Calculated properties

Task: estimate the r²SCAN+rVV10 result for TlGaAl₂As₄ (Pmn2₁, no. 31).
Answer: B_0 69 GPa

Task: estimate the DFT (r2SCAN) result for CdInGaGeN₄ (Pc, no. 7).
Answer: B_0 165 GPa

Task: estimate the DFT (r2SCAN) result for 3R-LiTiS₂.
Answer: B_0 66 GPa

Task: estimate the DFT (r2SCAN) result for Ba₃Pd₂S (Pmmn, no. 59).
Answer: B_0 35 GPa

Task: estimate the r²SCAN+rVV10 result for FrLuO2 (Pbca).
Answer: B_0 45 GPa

Q: What does DFT (r2SCAN) give for CsBaBi (P4/nmm, no. 129)?
A: The B_0 is 12 GPa.

Q: What does r²SCAN+U give for Ti₂VO₄ (Fdd2, no. 43)?
A: The B_0 is 176 GPa.

Task: estimate the r²SCAN+rVV10 result for SnGeAs₂ (R3m, no. 160).
Answer: B_0 35 GPa

Task: estimate the DFT-PBEsol result for YCoNiSi₂ (I4̄m2, no. 119).
Answer: B_0 150 GPa

Q: What does DFT (r2SCAN) give for Si2As2O7 (C2)?
A: The B_0 is 16 GPa.

Task: estimate the DFT (r2SCAN) result for Ca2Al3Zr14N19 (P3m1).
Answer: B_0 228 GPa

Q: What does DFT (r2SCAN) give for stannite-type Cu₂ZnGeTe₄?
A: The B_0 is 54 GPa.